Si(100)-p(2×2) + 10.2 Br/nm², adsorbed on the bare buckled-dimer surface, removal of one surface atom as SiBr2(g), lateral cell area of 1.18 nm²; rev-vdW-DF2//r²SCAN+rVV10 (remark: not checked against measurements; a rebuilt layer, which a real surface needn't reach; an upper bound); lowest removal energy found among the sites, with any ligands supplied by the surface: 1.32 eV
hydroxylated monoclinic HfO2(001), with 7.6 bridging OH per nm², after adsorbing 0.9 HCl per nm², removal of one surface atom as H2O(g), 1.05 nm² cell; HSE06//r²SCAN+rVV10 (remark: not checked against measurements; an upper bound); lowest removal energy found among the sites, with any ligands supplied by the surface: 1.34 eV
HF/In2O3(111) (bixbyite phase, coverage 3.4 nm⁻², clean starting surface), removal of one surface atom as InF3(g), lateral cell area of 1.78 nm²; HSE06//r²SCAN+rVV10 (remark: not checked against measurements; a rebuilt layer, which a real surface needn't reach; an upper bound); lowest removal energy found among the sites, with any ligands supplied by the surface: 4.49 eV
initially bare Cu(100), after adsorbing 23.7 H per nm², removal of one surface atom as Cu(g), 1.01 nm² cell; rev-vdW-DF2//r²SCAN+rVV10 (remark: not checked against measurements; a rebuilt layer, which a real surface needn't reach; an upper bound); lowest removal energy found among the sites, with any ligands supplied by the surface: 3.74 eV
initially clean MgO(100) with 5.7 adsorbed HF molecules per nm², removal of one surface atom as MgF2(g), lateral cell area of 1.41 nm²; RPBE//r²SCAN+rVV10 (remark: not checked against measurements; a rebuilt layer, which a real surface needn't reach; an upper bound); lowest removal energy found among the sites, with any ligands supplied by the surface: 4.53 eV
initially bare Si0.5Ge0.5(100), with buckled dimers (p(2×2)), after adsorbing 8.2 F per nm², removal of one surface atom as SiF4(g), lateral cell area of 1.23 nm²; r²SCAN+rVV10 (remark: not checked against measurements; a rebuilt layer, which a real surface needn't reach; an upper bound; one random arrangement of the alloy); lowest removal energy found among the sites, with any ligands supplied by the surface: 1.74 eV
initially clean GaAs(110) with 6.7 adsorbed HF molecules per nm², removal of one surface atom as GaF(g), lateral cell area of 1.35 nm²; HSE06//r²SCAN+rVV10 (remark: not checked against measurements; an upper bound); lowest removal energy found among the sites, with any ligands supplied by the surface: 2.83 eV
initially clean Ge(100)-p(2×2) with buckled dimers after adsorption of 6.3 HF molecules per nm², removal of one surface atom as GeF4(g), lateral cell area of 1.28 nm²; RPBE//r²SCAN+rVV10 (remark: not checked against measurements; a rebuilt layer, which a real surface needn't reach; an upper bound); lowest removal energy found among the sites, with any ligands supplied by the surface: 1.82 eV